Computed values

| Compound | Space group | Case | Functional | Calculated band gap [eV] | experiment |
|---|---|---|---|---|---|
| B3N2P | Amm2 | - | PBE+D4 | 0.73 | - |
| LaRu4P12 | Im-3 | -1% uniaxial strain along [001] | DFT-PBEsol | 0.00 | unstrained LaRu4P12 (filled skutterudite, Im-3): band gap = 0 eV (a metal, no gap) |
| GeTe3O | Cm | - | rev-vdW-DF2 | 0.00 | - |
| Ta2NbN3 | P-6 | +2% biaxial strain in the (10-10) plane, other dimensions held | revTPSS | 0.00 | - |
| TiIn3O6 | No. 146 | - | PBE+U | 0.00 | - |
| H2TeO3 | No. 1 | - | r²SCANh | 4.67 | - |
| KF | No. 225 | at 5 GPa | HSE06@PBE | 8.98 | KF (NaCl structure, Fm-3m) at ambient pressure: band gap = 11.0 eV (approximate value) |
| Ge5Si9 | No. 160 | - | DFT-HSE06 | 1.08 | - |
| W4S7Se | No. 6 | +0.5% [010] uniaxial strain | PBE0@PBE | 1.98 | - |
| GaS | No. 140 | at 2 GPa | DFT-r2SCAN | 0.24 | GaS (phase not stated) at ambient pressure: band gap = 2.53 eV (single crystal, 298 K, indirect) |
| In2MgPb | No. 194 | fixed Na2MgPb cell | DFT-PBEsol | 0.00 | - |
| SnAu3 | No. 139 | - | DFT-PBEsol | 0.00 | - |
| PtS2 | - | sheet | SCAN | 2.20 | - |
| RbMg2AsSe | I-4m2 | -0.5% biaxial strain in the (001) plane | DFT-HSE06 | 1.38 | - |
| Mg2SiGeO6 | No. 8 | - | GW (G₀W₀@PBE) | 6.22 | - |
| Zn3SiTe | No. 47 | - | PBE+SOC | 0.00 | - |